Task: estimate the RPBE result for Zn migration by the vacancy mechanism in rock-salt TiN (Fm-3m) (path: the lowest for long-range travel, on Ti's site, paired with a vacancy of Ti) (remark: a rival form or path lies close; not checked against measurements).
Answer: migration volume ΔVm = ∂Em/∂P 7.4 Å3, rate of change of the diffusion barrier with equibiaxial tensile strain in the (001) plane, lowest value over orientations -210 meV/%, strain derivative of the migration barrier for biaxial strain in the (001) plane (tensile positive), maximum over orientations -174 meV/%, minimum strain derivative of the migration barrier over orientations, uniaxial stress along [100] (tensile strain positive) -86 meV/% and maximum strain derivative of the migration barrier over orientations, uniaxial stress along [100] (tensile strain positive) -56 meV/%

Q: What does LAK on r2SCAN geometries give for a Ga atom (neighbours O at 1.83, 1.83 and 1.87 Å; nearest metal Zn at 2.80 Å; 1.69 Å from the defect) with the most spin in its sphere at an O vacancy (charge +1; the missing O was bonded to 1 Ga and 3 Zn; nearest metals Ga at 1.7 Å, Zn at 1.8 Å, Zn at 2.8 Å, Zn at 2.8 Å and Zn at 3.1 Å) in amorphous Ga-Zn mixed oxide with a molar Ga-to-Zn ratio of 1:5 (remark: not checked against measurements; a learned potential made the glass; the isotropic part lacks core polarization; this form is never the stable one in HSE06)?
A: The ⁶⁹Ga isotropic hyperfine coupling constant is 1412 MHz, the smallest-magnitude ⁶⁹Ga A-tensor principal value is 1340 MHz, the principal ⁶⁹Ga hyperfine coupling constant of intermediate magnitude is 1344 MHz and the largest-magnitude principal value of the ⁶⁹Ga hyperfine tensor is 1552 MHz.

Task: estimate the PBE0-D3(BJ)//ωB97X-D3(BJ) result for the gas-phase dissociative electron attachment e⁻ + AuCl(PF3) → Au(PF3)⁻ + Cl (remark: not checked against measurements).
Answer: 0 K thermochemical threshold energy 2.46 eV

Q: What does r2SCAN meta-GGA give for layered hexagonal (held flat) AlN with Mg on 8.33% of the cation sites and Ti on 8.33% of the cation sites (stress-free, one quasi-random Al40Mg4Ti4N48 cell) (remark: not checked against measurements)?
A: The energy relative to the wurtzite phase is 142.3 meV per formula unit.

Task: estimate the r2SCAN-D4//ωB97X-D3(BJ) result for dissociative electron attachment to gas-phase MoCl3(NH2) yielding Cl⁻ and MoCl2(NH2) (remark: not checked against measurements).
Answer: 0 K thermochemical threshold energy 0.01 eV

Task: estimate the HISS result for Mo at the Hf position (Mo_Hf) in m-hafnium oxide (total magnetic moment 1 μB for q = -3 and 0 μB for q = -4, metastable configuration at q = -3) (remark: one charge is never the lowest (negative U); such values missed their lab check).
Answer: vertical photoionisation energy for electron release from charge state -4 1.16 eV

Task: estimate the r2SCAN ΔSCF on r2SCAN+rVV10 geometries result for a C atom (in C2H6Ga; bonded to 3 H and Ga; one of 2 alike) of the adsorbed product of the step GaMe3 → GaMe2* + Me* on bare Ru(0001) (coverage 0.99 per nm²) (remark: not checked against measurements; the product may have lower forms).
Answer: C 1s core-level shift relative to C bonded to 3 H and Ga in gas-phase GaMe3, with the work function of the adsorbate-free surface added -1.49 eV, initial-state part of the C 1s shift (relative to C bonded to 3 H and Ga in gaseous GaMe3, after adding the adsorbate-free surface's work function) 0.99 eV and final-state (screening) part of the C 1s shift (relative to C bonded to 3 H and Ga in gaseous GaMe3, after adding the adsorbate-free surface's work function) -2.48 eV

Task: estimate the r2SCAN ΔSCF on r2SCAN+rVV10 geometries result for an N atom (bonded to 2 C and Zr; N-C 1.37 to 1.45 Å, N-Zr 2.15 Å; one of 2 alike) of intact adsorbed ZrCp(NMe2)3 on 0.25 ML O(fcc)/Ir(111)-(2×2) (areal coverage of 0.98 per square nanometer) (remark: its lab check passed, but had no case like this).
Answer: N 1s core-level binding energy (CLBE, Fermi-level reference, aligned to one measured peak) 397.36 eV

Q: What does r2SCAN ΔSCF on r2SCAN+rVV10 geometries give for a Hf atom (in C9H24HfN3; bonded to 3 N, and to 2 N of the surface) of the adsorbed product of the step N-H* + Hf(NEtMe)4 → N-Hf(NEtMe)3* + HNEtMe on (0001) surface of β-Si3N4 with NH2 and NH coverages of 6.0 and 6.0 nm⁻² (areal coverage of 0.67 per square nanometer) (remark: its lab check passed, but had no case like this; its calibration, in a metal, may not carry over; the product may have lower forms; less sure for a transition metal in a compound)?
A: The EB(Hf 4f7/2) (adsorbate-free surface E_vac = 0, calibrated to one experimental line) is 19.25 eV.

Q: What does ωB97M-V/SMD//B3LYP-D4 give for the aqueous cleavage of the Si-Si bond of SiF-Si under the dimer of a nine-atom cage cut from Si(100) and capped with H (a cluster model of silicon) by HF2⁻ (3 further explicit waters, etchant at 1 mol/L, associative path) (remark: this method missed its lab check)?
A: The Eel(product complex) − Eel(separated reactants) is -165.5 kJ mol⁻¹.

Q: What does RPBE on rescaled r2SCAN geometries give for a free-standing 1.31 nm diameter [111] nanowire of scandium trialuminide (Pm-3m) (wire stoichiometry Al42Sc14, 56 atoms in the 1D unit cell) (remark: this method missed its lab check on elements' work functions)?
A: The work function Φ is 3.72 eV.

Task: estimate the r2SCAN meta-GGA result for Ti at the Σ9 (221)[1-10] symmetric tilt grain boundary in bcc Mo (substituting for Mo 2.3 Å from the boundary plane, one solute atom per 0.89 nm²) (remark: this method missed its lab check).
Answer: impurity segregation energy with respect to the substitutional position in bulk Mo (negative = attractive) 0.02 eV